Simulation summary

rhombohedral CuGdO₃ (R3̄c) by r²SCAN+U => shear modulus μ 75 GPa, elastic modulus (E) 198 GPa
LiMgCuAl (F-43m) by r2SCAN meta-GGA => B0 71 GPa